Simulation summary

compound & symmetry & system & functional & remark & result \\
\hline
amorphous multicomponent oxide with In, Ga and Zn cations in a mole ratio of 10:1:1 & - & In atom (bonded to 5 O; to 6 O without the defect; 2.23 Å from the defect) at an O vacancy (charge +2; the missing O was bonded to 3 In and 1 Zn; nearest metals In at 2.0 Å, Zn at 2.2 Å, In at 2.2 Å, In at 2.9 Å and Zn at 3.1 Å) & HSE06 on r2SCAN geometries & such values missed their lab check, which had only other elements; a learned potential made the glass; includes a lasting rearrangement of the glass & quadrupole coupling C_Q of ¹¹⁵In 126 MHz \\
SiHF-Si bond along an edge of a ten-atom silicon cage with H caps, as on Si(100), under aqueous H$_{2}$O$_{2}$/F⁻ oxidation & - & microsolvated by 3 additional waters, 1 M etchant with its components preassociated, oxidation via a stepwise route & ωB97M-V/SMD//B3LYP-D4 & this method missed its lab check; no saddle was found, so a constrained structure stands in for it & Gibbs energy of the first transition state relative to the separated reactants (Si-O forms, 25 °C) 32.4 kJ/mol \\
peracetic acid (PAA) oxidation of the Si–Si bond of the Si model cluster SiF$_{3}$–Si(OH)$_{3}$ in aqueous solution & - & 1 M etchant, +3 explicit H2O, multi-step oxidation & LC-ωPBE-D3(BJ)/SMD//B3LYP-D4 & this method missed its lab check & Gibbs energy of the reactant complex relative to the separated reactants (25 °C) 13.4 kJ/mol; Gibbs energy of the first transition state relative to the separated reactants (Si-O forms and H transfer, 25 °C) 27.4 kJ/mol; Gibbs energy of the intermediate relative to the separated reactants (adduct, 25 °C) 15.7 kJ/mol; Gibbs energy of the second transition state relative to the separated reactants (Si-O forms, Si-Si breaks, O-O breaks and H transfer, 25 °C) 53.8 kJ/mol; Gibbs energy of the product complex relative to the separated reactants (25 °C) -566.1 kJ/mol \\
low-density amorphous SiO$_{2}$ network & - & reaction Si-O + H2 → Si-H + H-O of one molecule with one Si-O bond, at a typical Si–O–Si linkage of 125°, breaking bond 1.61 Å, target Si bonded to 4 O, leaving O to 2 Si & r2SCAN+rVV10 & the glass is a bond-switching model; leaves out any barrier to the bond's final parting & zero-point correction to the transition-state energy (relative to the free gas and the empty glass) 0.15 eV \\
bare (111)-oriented copper surface & - & N atom (bonded to O and Co, and to 2 Cu of the surface) of intact adsorbed Co(CO)3(NO), adsorbate coverage of 1.14 per nm² & RPBE ΔSCF on r2SCAN+rVV10 geometries & its lab check passed, but had no case like this & core-level N 1s binding energy (from the Fermi level, calibrated to one measured line) 398.47 eV \\
amorphous multicomponent oxide with In, Ga and Zn cations in a mole ratio of 1:4:1 & - & Ga atom (bonded to 5 O; 3.78 Å from the defect) at an O vacancy (charge +2; the missing O was bonded to 1 In, 1 Ga and 1 Zn; nearest metals Zn at 2.2 Å, In at 2.4 Å, Ga at 2.7 Å, Ga at 3.2 Å and Ga at 3.8 Å) & LAK on r2SCAN geometries & such values missed their lab check; a learned potential made the glass; the sign means little, as η is near 1 & quadrupole coupling C_Q of ⁷¹Ga 11.1 MHz \\
Ru & P63/mmc & randomly placed W atoms on Ru sites, 6.2 per 100 lattice sites & LDA on PBEsol geometries & - & density of states at the Fermi level 0.77 states/(eV atom) \\
gaseous Fe(dmbd)(CO)3 & - & name: tricarbonyl(2,3-dimethylbutadiene)iron & ωB97M-V//ωB97X-D3(BJ) & - & Fe 3d share of the extra electron's orbital in the rearranged anion 62 %; C 2p share of the extra electron's orbital in the rearranged anion 17 %; C 2s share of the extra electron's orbital in the rearranged anion 9 %; O 2p share of the extra electron's orbital in the rearranged anion 5 %; share of the extra electron's orbital in the rearranged anion that lies outside the free atoms' occupied shells 5 %; root-mean-square radius of the extra electron's orbital in the rearranged anion 1.5 Å \\
amorphous In-Zn-O with In:Zn = 5:1 & - & In atom (bonded to 5 O; 3.46 Å from the defect) at interstitial H (charge -1; as a hydroxyl; nearest metals In at 2.4 Å, In at 2.7 Å, In at 2.8 Å, In at 2.8 Å and Zn at 3.2 Å) & HSE06 on r2SCAN geometries & such values missed their lab check, which had only other elements; a learned potential made the glass; it may ionize in a larger cell; metals trap two of the electrons, and in HSE06 such forms are almost never as stable as charge +1; includes a lasting rearrangement of the glass; the sign means little, as η is near 1 & quadrupole coupling C_Q of ¹¹⁵In -112 MHz \\
(100)-oriented freestanding β-Ga$_{2}$O$_{3}$ (C2/m) film 6 cation layers thick & - & indexed on a 12.2 × 3.0 × 5.8 Å cell, 2×1 cell, bare, doped with 2 N for O and 1 O vacancy per 35 Å² cell, dopants in the outermost cation layer & LDA on r2SCAN+rVV10 geometries & the same calculation in r2SCAN+rVV10 missed its lab check & segregation energy from the film's middle (negative if favorable) -0.055 eV per N \\
fluorinated m-HfO$_{2}$(001) with 7.6 bridging F/nm² & - & N atom (bonded to 2 H and N, and to Hf of the surface; donating an H bond to F; one of 2 alike) of intact adsorbed N2H4, adsorbate coverage of 0.95 per nm² & r2SCAN on r2SCAN+rVV10 geometries & one of several forms of this termination; the surface is metastable, as it has a lower form & Bader charge of N (ground state) -0.82 e; Bader charge of N (with the core hole, counting its charge) -0.93 e; adsorbate's gain of Bader electrons with the core hole (which overstates the charge transfer) 0.21; range of the initial-state N 1s shifts over the like atoms (highest less lowest) 0.10 eV \\
the reaction Ru(cyclo[CH2CHCHCHCHCH])(CO)3* → Ru(CO)3* + cyclo[CH2CHCHCHCHCH]* on Al/Ru-terminated RuAl(110) & - & - & harmonic transition-state theory on optB88-vdW//rev-vdW-DF2 & the same calculation in rev-vdW-DF2 missed its lab check on barriers; an earlier saddle may be higher & log10 of the backward rate constant in s⁻¹ (300 °C, per site at unit coverages) 7.4 \\
hydroxylated anatase TiO$_{2}$(001) (4.7 terminal OH nm⁻²) & - & reaction O-H* + O-Ti(OH)3* → (O)2Ti(OH)2* + H2O (condensation; following O-H* + TiCl4 → O-TiCl3* + HCl and then O-TiCl3* + H2O → O-TiCl2(OH)* + HCl and then O-TiCl2(OH)* + H2O → O-TiCl(OH)2* + HCl and then O-TiCl(OH)2* + H2O → O-Ti(OH)3* + HCl; the grafted Ti is bonded to two O of the surface), lateral cell area of 1.28 nm² & ωB97M-V//r2SCAN+rVV10 & not checked against measurements; the path ends above the lowest product, and the step's own rise may be far lower & overall barrier (largest rise from any state to a later one, desorption included) 1.98 eV \\
CH3CH adsorbed on Al-terminated Ni2Al3(10-11) & - & - & optB88-vdW//rev-vdW-DF2 & the same calculation in rev-vdW-DF2 missed its lab check & formation energy (against CH4(g) and H2(g)) 0.83 eV \\
bare (111)-oriented aluminum surface & - & B atom (in BH2; bonded to 2 H, and to 3 Al of the surface) of the adsorbed product of the step BH3 → BH2* + H*, adsorbate coverage of 0.91 per nm² & r2SCAN ΔSCF on r2SCAN+rVV10 geometries & its lab check passed, but had no case like this; the product may have lower forms & core-level B 1s binding energy (from the Fermi level, calibrated to one measured line) 187.35 eV \\
uncharged 180° domain wall in a CuInP2S6-type monolayer of CuAlP2Se6 & - & started between two rows of mobile ions, two walls per 2 cells & r2SCAN+rVV10 & not checked against measurements; the wall may be at a saddle, and functionals differ widely & wall energy (negative if stripes are preferred) -12.13 meV/Å; peak polar displacement between the walls as a share of the uniform layer's 1.08 \\
amorphous In-Zn-O with In:Zn = 1:2 & - & Zn atom (bonded to 4 O; 3.70 Å from the defect) at an O vacancy with one H 3.9 Å away (charge -1; as H on metal; the missing O was bonded to 1 In and 3 Zn; the metals nearest to the vacant site are In at 1.7 Å, Zn at 1.8 Å, In at 2.4 Å, In at 2.5 Å and Zn at 3.2 Å) & r²SCAN & such values missed their lab check; a learned potential made the glass; it may ionize in a larger cell; metals trap two of the electrons, and in HSE06 such forms are almost never as stable as charge +1; includes a lasting rearrangement of the glass; the sign means little, as η is near 1 & quadrupole coupling C_Q of ⁶⁷Zn -16.9 MHz; field-gradient asymmetry η 0.99 \\
one S atom on free-standing monolayer h-BN with a single B vacancy & - & where it lands & rev-vdW-DF2 on r2SCAN+rVV10 geometries & - & net spin moment 1 μB \\
W(C$_{6}$H$_{6}$)$_{2}$(g) + 6 H$_{2}$O(g) → W(s) + C$_{6}$H$_{6}$(g) + 6 CO(g) + 9 H$_{2}$(g) & - & - & rev-vdW-DF2 & this method missed its lab check, putting depositions too far uphill & electronic reaction energy 7.65 eV; reaction free energy with each gas at 1 bar (200 °C) -0.08 eV; reaction free energy with each gas at 1 bar (300 °C) -1.29 eV; reaction free energy with each gas at 1 bar (400 °C) -2.52 eV \\
interstitial B at the Σ9 (221)[1-10] symmetric tilt grain boundary in CsCl-type NiAl & - & one B atom per 0.25 nm² of boundary, pulled along its normal at 0 K with the lateral lattice held, 56-site bicrystal 4.0 Å across at its narrowest with boundaries 14 Å apart, strain counted from the clean bicrystal's length, tension positive & r²SCAN & a lower structure of the boundary may exist; not fully relaxed; a rearranged structure's, as it has already given way in part & normal stress (at 27% strain) 12.7 GPa; normal stress (at 30% strain) 11.5 GPa \\
CH$_{3}$F* → CH$_{3}$* + F*, Al/Cu-terminated θ-CuAl$_{2}$(101) & - & - & harmonic transition-state theory on r2SCAN+rVV10//rev-vdW-DF2 & the same calculation in rev-vdW-DF2 missed its lab check on barriers & log10 of the forward rate constant in s⁻¹ (200 °C) 9.5; log10 of the forward rate constant in s⁻¹ (300 °C) 10.0; log10 of the forward rate constant in s⁻¹ (400 °C) 10.4; log10 of the backward rate constant in s⁻¹ (300 °C, per site at unit coverages) -11.7; log10 of the reaction probability per collision from the gas (300 °C) -2.2 \\
bare Ge(100), with buckled dimers (p(2×2)) & - & surface Ge atom (bonded to 3 Ge, and to In of the adsorbate; 0.3 Å below the adsorbate-free surface's top heavy atom; one of 2 alike) beside the adsorbed product of the step InMe2* → InMe* + Me* (earlier: InMe3 dissociates at its bond to Me), coverage 0.78 per nm² & PBEsol ΔSCF on r2SCAN+rVV10 geometries & its lab check passed, but had no case like this; a 3p hole stands in for the 3d one; the product may have lower forms & core-level Ge 3d5/2 binding energy (from the vacuum level of the adsorbate-free surface, calibrated to one measured line) 33.56 eV; core-level Ge 3d5/2 binding-energy shift (relative to the substrate's own line) -0.27 eV \\
the gas-phase abstraction SiH(CH3)3 + NH2 → Si(CH3)3 + NH3 & - & - & ωB97M-V//ωB97X-D3(BJ) & - & Eckart tunneling factor at the highest transition state (100 °C) 1.8; Eckart tunneling factor at the highest transition state (200 °C) 1.5; Eckart tunneling factor at the highest transition state (300 °C) 1.3; Eckart tunneling factor at the highest transition state (400 °C) 1.2 \\
Al3Ni & Pnma & off-center C on Al's site, the 8d Al site & LAK + defect scattering theory & not checked against measurements; another form has nearly the same energy & residual resistivity in the dilute limit (averaged over directions) 34.6 μΩ cm per at.% \\
amorphous Ga-Zn oxide (Ga:Zn = 2:1) & - & Ga atom (bonded to 4 O; 3.26 Å from the defect) at an O vacancy holding two H (charge +2; as one H on metal and a hydroxyl; the missing O was bonded to 2 Ga and 2 Zn; nearest metals Ga at 1.7 Å, Ga at 2.3 Å, Zn at 2.4 Å, Zn at 2.5 Å and Ga at 3.5 Å) & LAK on r2SCAN geometries & such values missed their lab check; a learned potential made the glass & quadrupole coupling C_Q of ⁷¹Ga -8.7 MHz \\
the aqueous cleavage of the In-O bond of In(OH)2(H2O)-OIn(OH)2(H2O) (a cluster model of In2O3) by HF with H3O⁺ & - & 3 further explicit waters, etchant at 1 mol/L, its parts already together, a path on which the metal first binds the new group & LC-ωPBE-D3(BJ)/SMD//B3LYP-D4 & this method missed its lab check; includes the metal's uptake of water; the metal may hold too few waters; forms with a further bridge, which can be much lower, were left out & Gibbs energy of the second transition state relative to the separated reactants (2 H transfers, 25 °C) -98.3 kJ/mol; Gibbs energy of the second intermediate relative to the separated reactants (with the bond whole and a new group other than water on the metal, 25 °C) -97.2 kJ/mol; Gibbs energy of the third transition state relative to the separated reactants (In-O breaks, 25 °C) -96.4 kJ/mol; Gibbs energy of the product complex relative to the separated reactants (25 °C) -116.3 kJ/mol \\
Cl diffusion along the coincidence interface of Cu(111) with two sheets of graphene & - & surface cell ratio 12:13, relative rotation 16.1°, residual graphene strain -1.5% / -1.5% & r2SCAN+rVV10 & the same calculation in r2SCAN missed its lab check; an idealized interface & activation energy including any defect formation (along [-101]) 0.64 eV; activation energy including any defect formation (along [1-21]) 0.64 eV; activation energy in the easiest direction minus the bulk's -0.93 eV; activation energy in the easiest direction minus the bulk's, plus the segregation energy -3.29 eV \\
amorphous multicomponent oxide with In, Ga and Zn cations in a mole ratio of 5:1:6 & - & Zn atom (bonded to 4 O at 1.89 to 2.14 Å), defect-free quenched configuration #6 & r2SCAN with semicore states & such values missed their lab check; a learned potential made the glass & quadrupole coupling C_Q of ⁶⁷Zn -27.2 MHz \\
gas-phase dissociative electron attachment e⁻ + BMe3(OMe2) → BMe2(OMe2)⁻ (as loosely held pieces) + CH3 & - & - & ωB97M-V//ωB97X-D3(BJ) & not checked against measurements & thermochemical threshold energy at 0 K 4.39 eV \\
the reaction Co(tmeda)Cl2* → Co(CH3N(CH2)CH2CH2N(CH3)CH3)Cl2* + H* on Si-terminated CoSi2(111) precovered with 6.1 I per nm² & - & 1.49 nm² cell, tmeda: tetramethylethylenediamine & harmonic transition-state theory on RPBE//rev-vdW-DF2 & the layer rearranges into a higher form than its reference, and a lower one may exist; the search may have missed a lower arrangement of the layer; the barrier may be too low, as DFT didn't follow the whole path; may be too fast, as any rise to the separated fragments isn't counted & log10 of the reaction probability per collision from the gas (300 °C, if the layer doesn't block it) -36.2 \\
amorphous Si3N4 with 4.3 NH2 and 4.3 NH per nm² & - & etch step (*N)3SiF + HF(g) → (*N)2SiF2 + *NH (HF breaking the Si-N back bond), at the Si that starts bonded to F at 1.61, N at 1.74, N at 1.74 and N at 1.75 Å, whose 1.75 Å bond breaks, 1.16 nm² cell & RPBE//r2SCAN+rVV10 & not checked against measurements; a proton is already shared or passed in the adsorbed state; one patch of a glass that a learned potential made; one site of one small amorphous model; the surface is metastable, as it has a lower form & adsorption energy before reaction (negative if bound) -0.48 eV \\
monoclinic ZrO2(010) between TiN(001) electrodes with 5.5 more O per nm² & - & N atom (bonded to 6 Ti at 2.10 to 2.20 Å; 2.9 Å from the defect's centre; 4.3 Å into the electrode from the electrode's other outer plane) at O on N's site (4.3 Å into the electrode from the electrode's outer plane) in a stack & PBEsol ΔSCF on r2SCAN geometries & atoms' shifts narrowly missed their lab check; one small model of the interface & core-level N 1s binding-energy shift (relative to the same atom without the defect) -0.04 eV; initial-state part of the N 1s shift (relative to the same atom without the defect) -0.05 eV; final-state (screening) part of the N 1s shift (relative to the same atom without the defect) 0.01 eV \\